When the initial uptake of trichloro(cyclopentadienyl)hafnium after the inhibitor acetic acid (100 Pa; a full layer wherever it stays) on bare W(110) vs. a-SiO$_2$ (4.1 OH/nm²) (partial pressure of the precursor: 10 Pa) is calculated with transition-state theory on optB88-vdW//r2SCAN+rVV10 (no better than guessing on published processes) (remark: r2SCAN+rVV10 missed its lab check on sticking probabilities; first steps on ideal surfaces, not a film's selectivity; one patch of a glass that a learned potential made; the limits are for a further step that takes 1 s or no time; the slab has a lower form; this approach missed its lab check on selectivity; uptake on SiO2 may be too high; uptake on W(110) is rough), the lower bound on log10(r$_{uptake}$ on W(110) / r$_{uptake}$ on SiO$_2$) at 150 °C is -25.0 and the upper bound for the uptake rate on W(110) relative to that on SiO$_2$, as log10, at 150 °C is -17.9. We ran r2SCAN + a Boltzmann size-effect model on Ru$_2$NbAl (Fm-3m) ((111) single crystal, transport along [10-1], fully diffuse surface scattering (p = 0)) (remark: not checked against measurements; its bulk resistivity comes from a calculation that missed its lab check; it has a gap in HSE06, so may be no metal) and found that its resistivity of a 5 nm wide square wire at 295 K is 529 μΩ·cm, its resistivity of a 10 nm wide square wire at 295 K is 292 μΩ·cm and its resistivity of a 20 nm wide square wire at 295 K is 171 μΩ·cm. We ran scalar-relativistic CCSD(T) on a single gas-phase pair of neutral N and Mo atoms (lowest state found, E(AB) − E(A) − E(B)) (remark: not checked against measurements) and found that its potential energy of interaction with the atoms 0.7 Å apart is 200.2 eV, its potential energy of interaction with the atoms 0.8 Å apart is 111.3 eV, its potential energy of interaction with the atoms 0.9 Å apart is 60.64 eV, its potential energy of interaction with the atoms 1 Å apart is 31.85 eV, its potential energy of interaction with the atoms 1.1 Å apart is 15.35 eV and its potential energy of interaction with the atoms 1.2 Å apart is 5.729 eV. We ran r²SCAN on a pair made of fluorine incorporated on the oxygen sublattice and a tin-site vacancy (F$_{O}$–V$_{Sn}$) in tetragonal rutile tin dioxide (charge -3, atom: F with 2 Sn at 2.04 to 2.08 Å, part of the defect) and found that its ground-state Bader charge of F is -0.76 e. We ran r2SCAN+rVV10 on H2 adsorbed on a full inhibitor layer of ethanol (bound by EtOH + OH* → C2H5O* + H2O; 4.1 per nm²) on amorphous TiO$_2$ with 4.1×10¹⁴ OH/cm² (cell footprint 1.46 nm²) (remark: one patch of a glass that a learned potential made) and found that its shortest adsorbate–surface H–Ti distance (H of the adsorbate, Ti of the surface) is 3.34 angstrom and its net molecular charge in the adsorbed state (Bader partitioning) is 0.00 e. We ran RPBE//r2SCAN+rVV10 on the etch step *MoO2Cl + *Cl → MoO2Cl2(g) (the Mo is an adatom, and takes Cl from the terrace) on Mo(110) with 3.6 Cl per nm² on its terrace (1.12 nm² cell) (remark: not checked against measurements) and found that its ΔE$_r$ for forming the separated products is 3.08 eV, its energy change of the surface reaction up to the adsorbed products, without desorption is 0.50 eV, its E$_{des}$ of the gaseous product is 2.58 eV, its ΔE$_{reaction}$ (product adsorbed, most stable form found) is 0.42 eV and its E$_{des}$ (from the most stable adsorbed form found) is 2.66 eV. We ran scalar-relativistic r2SCAN on a single gas-phase pair of neutral Mg and Se atoms (lowest unrestricted SCF solution located) and found that its 2M_S at R = 0.5 Å is 0.00, its 2M_S at R = 0.6 Å is 0.00, its 2M_S at R = 0.7 Å is 0.00, its 2M_S at R = 0.8 Å is 0.00, its 2M_S at R = 0.9 Å is 0.00 and its 2M_S at R = 1 Å is 0.00. We ran r2SCAN-D4//ωB97X-D3(BJ) on the gas-phase dissociation NEt → CH3CHN + H (parent molecule: ethylnitrene) (remark: not checked against measurements) and found that its dissociation energy at 0 K is 1.32 eV. We ran r2SCAN+rVV10 on rescaled r2SCAN geometries on S bound to the Si vacancy in titanium disilicide (Fddd) (S coordinated by 5 Ti and 7 Si, vacancy formation energy included, S referenced to S$_2$ gas and removed Si to elemental Si) (remark: not checked against measurements) and found that its heat of solution without zero-point correction is -1.02 eV and its ZPE-corrected solution energy (ZPE from r2SCAN) is -0.99 eV. We ran r²SCAN on interstitial K at the Lomer edge dislocation in Si (Fd-3m) (Burgers vector 1/2⟨110⟩, line along ⟨110⟩, glide plane (001), core structure: 5/7 ring, one defect per 15.4 Å of line) (remark: this method missed its lab check; the crystal between the cell's cores is strongly sheared) and found that its segregation energy to the dislocation for charge state +1, sign chosen so that positive means attraction is 3.63 eV. When the reaction [C6H5N]H* + Hf(NEtMe)4 → [C6H5N]Hf(NEtMe)3* + HNEtMe (Hf(NEtMe)4 = tetrakis(ethylmethylamido)hafnium) at a full inhibitor layer of aniline (bound by aniline → C6H6N* + ½ H2; 1.9 per nm²) on clean ruthenium (0001) surface (surface cell area 1.57 nm², p = 10 Pa) is calculated with transition-state theory on r2SCAN+rVV10 (remark: not checked against measurements; with estimated vibrations), the log10[k$_{des}$(product) (s⁻¹)] at 250 °C is 9.0 and the log10 γ (γ = reaction probability per collision) at 250 °C is -3.8. We ran r²SCAN on a Ga atom (neighbours O at 1.83, 1.88, 2.03 and 2.14 Å; nearest metal In at 3.02 Å; 1.83 Å from the defect) at an O vacancy (charge +1; the missing O was bonded to 2 In and 1 Ga; nearest metals Ga at 1.8 Å, In at 2.0 Å, In at 2.9 Å, In at 3.3 Å and Zn at 3.3 Å) in non-crystalline In–Ga–Zn oxide with [In]:[Ga]:[Zn] = 3:1:1 (remark: not checked against measurements; a learned potential made the glass; this method's Ga and In couplings were 30 to 70% too small in two measured radicals; the isotropic part lacks core polarization; this form is never the stable one in HSE06) and found that its ⁶⁹Ga isotropic hyperfine coupling constant is 1014 MHz, its smallest-magnitude principal value of the ⁶⁹Ga hyperfine tensor is 977 MHz, its intermediate-magnitude ⁶⁹Ga A-tensor principal component is 979 MHz and its principal value of A(⁶⁹Ga) with the largest magnitude is 1087 MHz. When a free-standing (110) slab, 3.03 nm thick, of scandium trialuminide (Pm-3m) (21 atomic layers, Al-terminated on both sides, T = 300 K, transport along [1-10]) is calculated with r²SCAN (remark: not checked against measurements), the ballistic electrical conductance per unit transverse length is 17.9 G₀/nm, the ballistic conductance normalised to cross-sectional area is 0.457 ×10¹⁵ S/m², the specific ballistic conductance (G/A) divided by its bulk value is 0.799 and the electrical conductivity normalized to the bulk value for the same constant relaxation time is 0.587. We ran HISS on interstitial H near the interface of amorphous SiO$_2$ on amorphous InGaZnO$_4$ (model 2) (5.1 Å from interface 2 in a-InGaZnO$_4$, bonded to 1 O for q = +1 and to 1 Ga for q = -1) (remark: one site in one model; shallow levels aren't counted) and found that its q for E$_{VBM}$ ≤ E$_F$ ≤ E$_{CBM}$ in a-InGaZnO$_4$ is 1 e. When gaseous GeMe3(tBu) (name: (tert-butyl)trimethylgermane) is calculated with B2GP-PLYP-D3(BJ)//ωB97X-D3(BJ) (remark: not checked against measurements), the vertical ionisation energy (VIE) is 8.97 eV and the AIE is 8.00 eV. When the 12 O atoms (those within 4 Å of the defect) at an O vacancy (charge +2; the missing O was bonded to 2 In and 1 Zn; nearest metals Zn at 2.0 Å, In at 2.4 Å, In at 2.6 Å, In at 3.1 Å and Zn at 3.1 Å) in amorphous In-Ga-Zn oxide (In:Ga:Zn = 4:2:3) is calculated with r²SCAN (remark: not checked against measurements; a learned potential made the glass; without the cell's charged background, about 0.2 eV higher per unit of positive charge), the site-averaged initial-state O 1s CLBE shift relative to the same sites without the defect is 0.19 eV. When gaseous InF2Br (name: bromodifluoroindium) is calculated with binary-encounter-Bethe (BEB) theory on Hartree-Fock orbitals with an ωB97M-V threshold (remark: not checked against measurements), the maximum total electron-impact ionization cross section is 8.76 Å² and the electron energy at which the ionization cross section peaks is 90 eV. When gaseous AlMe(tBu) (name: (tert-butyl)(methyl)aluminium) is calculated with ωB97M-V without VV10//ωB97X-D3(BJ), the molecular dipole moment is 0.22 D. We ran HSE on a pair made of silicon incorporated on the aluminum sublattice and an oxygen-site vacancy (Si$_{Al}$–V$_{O}$) in alpha-alumina (R-3c) (lowest-energy configuration for each charge state) (remark: the supercell may bias an open shell's anisotropy; not checked against measurements) and found that its lowest principal value of the force dipole tensor at defect charge q = -2, Fermi level at the top of the valence band (positive when it dilates the crystal) is 4.2 eV, its median eigenvalue of P$_{ij}$ for q = -2 and E$_F$ = E$_v$ (positive = lattice expansion) is 21.1 eV and its P$_{max}$(q = -2, E$_F$ = E$_{VBM}$), largest eigenvalue of the elastic dipole tensor (positive = expansion) is 37.5 eV. When an isolated pair of neutral Ti and Ge atoms (lowest electronic state found, relative to the separate atoms) is calculated with scalar-relativistic MP2 (remark: not checked against measurements; less sure, as one determinant describes the pair poorly), the potential energy of interaction with the atoms 1.3 Å apart is 26.61 eV and the potential energy of interaction with the atoms 1.4 Å apart is 17.22 eV. When a Zn atom (neighbours O at 1.99, 2.05, 2.05 and 2.14 Å; H at 1.82 Å; nearest metal In at 2.74 Å; 1.82 Å from the defect) at interstitial H (charge -1; as H on metal; nearest metals Zn at 1.8 Å, In at 1.9 Å, In at 2.8 Å, Zn at 3.1 Å and Ga at 3.3 Å) in amorphous In-Ga-Zn oxide (In:Ga:Zn = 3:1:2) is calculated with LAK ΔSCF on r2SCAN geometries (remark: not checked against measurements; a learned potential made the glass; usually not the lowest form at this charge; without the cell's charged background, about 0.2 eV higher per unit of positive charge), the Zn 2p core-level shift (CLS) from the mean Zn binding energy in the pristine film is -0.16 eV. When an isolated pair of neutral K and Cr atoms (lowest electronic state found, relative to the separate atoms) is calculated with scalar-relativistic PBE0 (remark: not checked against measurements), the potential energy of interaction with the atoms 0.5 Å apart is 908.6 eV, the potential energy of interaction with the atoms 0.6 Å apart is 532.3 eV, the potential energy of interaction with the atoms 0.7 Å apart is 305.5 eV, the potential energy of interaction with the atoms 0.8 Å apart is 179.4 eV, the potential energy of interaction with the atoms 0.9 Å apart is 114.0 eV and the potential energy of interaction with the atoms 1 Å apart is 76.11 eV. We ran r2SCAN-D4//ωB97X-D3(BJ) on the appearance of H⁺ from gaseous CH$_4$ under electron impact (co-products: CH$_3$ + 2 e⁻) and found that its 0 K thermochemical threshold energy is 17.86 eV. When the gas-phase ion-pair formation e⁻ + Pt(CO)2(NCMe) → Pt(CO)(NCMe)⁻ + CO⁺ + e⁻ (NCMe: acetonitrile) is calculated with B2GP-PLYP-D3(BJ)//ωB97X-D3(BJ) (remark: not checked against measurements), the 0 K thermochemical threshold energy is 14.26 eV. We ran HSE06 + Boltzmann transport with a constant mean free path on β-NbPt$_3$ (crystal structure from r²SCAN, cell edges a, b, c in order of increasing length) (remark: not checked against measurements) and found that its orbital contribution to the transverse MR ratio (3-axis avg., B·λ = 100 T·nm) is 1.6 %, its orbital contribution to the transverse MR ratio (3-axis avg., B·λ = 1000 T·nm) is 50 %, its three-axis-averaged longitudinal orbital magnetoresistance at Bλ = 100 T·nm is 0.65 % and its three-axis-averaged longitudinal orbital magnetoresistance at Bλ = 1000 T·nm is 17 %. When tetrakis(dimethylamido)hafnium adsorbed on a full inhibitor layer of acetylacetone (enol) (bound by Hacac + NH2* → C5H7O2* + NH3; 3.4 per nm²) on amorphous Si$_3$N$_4$ with 4.3 NH$_2$ and 4.3 NH per 100 Å² of surface (surface cell area 1.16 nm², p = 10 Pa) is calculated with transition-state theory on r2SCAN+rVV10 (remark: not checked against measurements; one patch of a glass that a learned potential made; the slab has a lower form; with estimated vibrations), the base-10 logarithm of the equilibrium fractional coverage of the intact adsorbate at 250 °C, without reactions is -10.1. When the aqueous cleavage of the Si-O bond of Si(OH)3-OB(OH)3⁻ (a cluster model of borosilicate glass) by HF (3 further explicit waters, etchant at 1 mol/L, associative path) is calculated with ωB97M-V/C-PCM//B3LYP-D4 (remark: this method missed its lab check), the maximum Gibbs energy rise from the reactants or any minimum to a later transition state at 25 °C is 74.1 kJ mol⁻¹ and the per-bond log10 TST rate (rate in s⁻¹) for 1 M etchant at T = 25 °C is -0.2. We ran transition-state theory on ωB97M-V//r2SCAN+rVV10 on the etch step (*O)3Si(OH) + H2O(g) + H2O(g) → (*O)2Si(OH)2 + *OH + H2O(g) (H2O breaking the Si-O back bond, with a second H2O as the proton's relay) on OH-covered amorphous SiO$_2$ (4.1 nm⁻²) (at one SiO₄ unit with initial-state Si–O distances of 1.59, 1.61, 1.64 and 1.65 Å, lateral cell area 1.45 nm²) (remark: r2SCAN+rVV10 missed its lab check on barriers; a higher saddle may lie on the way; one patch of a glass that a learned potential made; one site of one small amorphous model; the surface is metastable, as it has a lower form) and found that its log10(k/s⁻¹) from the adsorbed state at 25 °C is -11.0, its log10(k/s⁻¹) from the adsorbed state at 250 °C is -1.5 and its log10(k/s⁻¹) from the adsorbed state at 600 °C is 3.5. We ran r2SCAN+rVV10 on ZrO$_2$ (polar orthorhombic, No. 29) doped with Al and Ta on 6.25% and 6.25% of the cation sites respectively (stress-free, single Zr$_{28}$Al$_2$Ta$_2$O$_{64}$ special quasirandom structure, collective polarization reversal through the Pbcm intermediate with oxygen crossing the cation planes) and found that its saddle-point volume per cation site is 32.52 Å3 and its theoretical bandgap energy (at the transition state) is 4.05 eV. We ran optB88-vdW//rev-vdW-DF2 on MoO$_2$(NH)Cl$_2$* → MoO$_2$Cl$_2$* + NH* on the Mo/N-terminated β-Mo$_2$N(001) surface (remark: the same calculation in rev-vdW-DF2 missed its lab check) and found that its activation energy (E$_a$) relative to the adsorbed reactant state is 1.33 eV. When a free-standing (111) slab, 1.87 nm thick, of cobalt aluminide (Pm-3m) (23 atomic layers, Al-terminated on both sides, T = 300 K, transport along [10-1]) is calculated with r2SCAN on rescaled PBEsol geometries (remark: not checked against measurements), the width-normalized ballistic conductance at ΔE$_F$ = -0.2 eV is 12.0 G₀/nm, the width-normalized ballistic conductance at ΔE$_F$ = -0.1 eV is 12.4 G₀/nm, the width-normalized ballistic conductance at ΔE$_F$ = +0.1 eV is 10.2 G₀/nm and the width-normalized ballistic conductance at ΔE$_F$ = +0.2 eV is 9.70 G₀/nm. When an O atom (bonded to 3 In and 1 Zn at 1.97 to 2.16 Å) in non-crystalline In–Ga–Zn oxide with [In]:[Ga]:[Zn] = 4:1:1 (non-defective cell, melt-quench realization 3) is calculated with r2SCAN with semicore states (remark: such values missed their lab check; a learned potential made the glass), the ¹⁷O C_Q is 2.05 MHz.